Computed values

Q: What does r2SCAN molecular dynamics give for the recoil ejection of HfCl from the surface of (-111) surface of monoclinic HfO2, originally clean, then Cl-substituted (O replaced by 2 Cl, 0.8 per nm²) (HfCl (bridging ligands included) given a 19.6 eV kick normal to and out of the surface, 5 Hf-O, 1 Hf-Cl and 1 Cl-Hf bonds to the surface, Hf lying 1.77 Å below the top atom, 1.31 nm² lateral cell, 0 K, one MD run) (remark: may be off, as the trajectory didn't conserve energy well)?
A: The rise in potential energy 150.36 fs into the simulation is 13.23 eV, the rise in potential energy 199.95 fs into the simulation is 12.83 eV, the rise in potential energy 243.04 fs into the simulation is 12.93 eV, the rise in potential energy 290.26 fs into the simulation is 14.83 eV and the rise in potential energy 348.41 fs into the simulation is 14.97 eV.